Computed values

Q: What does r2SCAN meta-GGA give for TiCu7Al5 (Imm2)?
A: The real part of the relative permittivity at 633 nm is -4.6 and the ε″(633 nm) is 23.